Within WC, Pt3Au (space group Cmmm, No. 65) (remark: doubtful: it includes the strain energy of another functional's geometry) is found to have an E_form of 0.05 eV atom⁻¹.
Within r²SCAN, Rb2AgRhF6 (space group Fm-3m, No. 225) is found to have a conduction-band effective mass of 1.02 mₑ.
Within HSE06+D3, Zr3TiS8 (space group R-3m) is found to have a calculated bandgap of 1.34 eV.
TiNbCu4Al2 (space group P4/mmm) (+2% biaxial strain in the (001) plane, other dimensions held) was studied in GGA-PBEsol (remark: doubtful), where its ΔE vs. the undeformed cell equals 9.446 meV atom⁻¹.
Within r²SCAN, TaFe2B (space group Cmcm, No. 63) is found to have an E_form of -0.35 eV atom⁻¹.
Within PBEsol+SOC, γ-manganese(II) sulfide (space group P63mc, No. 186) (at 1.5 GPa) (remark: not the ground state) is found to have a density of states within about 0.2 eV of the Fermi energy of 0.577 states/eV per atom, a max. atomic spin moment m_s of 4.210 μB and a maximum absolute local orbital moment of 0.006 μB. As measured, MnS (wurtzite, P63mc) at ambient pressure has an ordered moment of 5 μB (for Mn).
Ti2SSeTe2 (space group R3m) (on the lattice of Mo2SSeTe2) was studied in r²SCAN+D3(BJ), where its density of states within about 0.2 eV of the Fermi energy equals 0.588 states/eV per atom.
Within r²SCAN, IrCo2GeSi2 (space group Amm2, No. 38) is found to have a density of states within about 0.2 eV of the Fermi energy of 0.274 states/eV per atom, a spin polarisation of the electronic states near the Fermi level of 46.27 % and a max. atomic spin moment m_s of 1.242 μB.